[PBE0-D3(BJ) on r²SCAN+rVV10 geometries] amorphous GeSe2, reaction Ge-Se + H2 → Ge-H + H-Se of one molecule with one Ge-Se bond, at one 2.36 Å bond picked as typical, with the attacked Ge bonded to 4 Se, and the leaving Se to 2 Ge at an angle of 102° to the bond (remark: a learned potential made the glass): calculated Eg(Γ) before the molecule arrives = 2.59 eV, calculated zone-centre energy gap of the cell before the neighbouring molecule reacts = 2.56 eV, calculated electronic gap of the cell at k = 0 in the transition state (TS) = 2.39 eV, calculated zone-centre energy gap of the cell at the product geometry = 2.57 eV
[PBE0-D3(BJ) on r²SCAN+rVV10 geometries] a-Zr₂Al₂O₇, reaction Zr-O + NH3 → Zr-NH2 + H-O of one molecule with one Zr-O bond, for a single typical 2.02 Å bond, target Zr 7-fold coordinated by O, leaving O attached to 1 Al and 2 Zr at 106° and 121° to the bond (remark: a learned potential made the glass; the attacked bond doesn't fully break): calculated electronic gap of the cell at k = 0 in the transition state (TS) = 5.94 eV, calculated zone-centre energy gap of the cell at the product geometry = 6.00 eV
[PBE0-D3(BJ) on r²SCAN+rVV10 geometries] a-CaMgSi₂O₆, reaction Si-O + HF → Si-F + H-O of one molecule with one Si-O bond, at one 1.6 Å bond chosen for a low-energy saddle point, where the Si under attack has 4 O neighbours and the leaving O has 1 Si and 2 Ca, its other bonds lying at 94° and 134° to this one (remark: a learned potential made the glass; the attacked bond doesn't fully break): calculated electronic gap of the cell at k = 0 in the transition state (TS) = 6.45 eV, calculated zone-centre energy gap of the cell at the product geometry = 6.44 eV
[PBE0-D3(BJ) on r²SCAN+rVV10 geometries] amorphous SiO₂ network averaging 1/6 OH group per Si atom (model stoichiometry Si₃₆O₇₅H₆), reaction Si-O + CH3OH → Si-OCH3 + H-O of one molecule with one Si-O bond, for one 1.63 Å Si–O bond chosen for its low-energy transition state, attacked Si coordinated by 4 O, leaving O by 2 Si, Si–O–Si angle 138° (remark: the glass is a bond-switching model): calculated Eg(Γ) before the molecule arrives = 8.26 eV, calculated zone-centre energy gap of the cell before the neighbouring molecule reacts = 7.29 eV, calculated electronic gap of the cell at k = 0 in the transition state (TS) = 8.00 eV, calculated zone-centre energy gap of the cell at the product geometry = 7.72 eV
[PBE0-D3(BJ) on r²SCAN+rVV10 geometries] P-doped amorphous SiO2 (PSG) with eight Si atoms for every P atom (simulation cell Si₃₂P₄O₇₄), reaction Si-O + H2S → Si-SH + H-O of one molecule with one Si-O bond, for one 1.63 Å Si–O bond chosen for its low-energy transition state, attacked Si coordinated by 4 O, leaving O by 2 Si, Si–O–Si angle 127° (remark: the glass is a bond-switching model): calculated Eg(Γ) before the molecule arrives = 7.93 eV, calculated zone-centre energy gap of the cell before the neighbouring molecule reacts = 5.92 eV, calculated electronic gap of the cell at k = 0 in the transition state (TS) = 6.94 eV, calculated zone-centre energy gap of the cell at the product geometry = 6.76 eV
[PBE0-D3(BJ) on r²SCAN+rVV10 geometries] a-LaAlO₃, reaction La-O + HCl → La-Cl + H-O of one molecule with one La-O bond, local geometry of one bond selected for a low transition state: length 2.28 Å, La–O–La angles involving it 103° and 114°, 6 O nearest neighbours at the attacked La, 3 La at the leaving O (remark: a learned potential made the glass; the molecule falls apart with no barrier; the attacked bond doesn't fully break): calculated zone-centre energy gap of the cell at the product geometry = 6.01 eV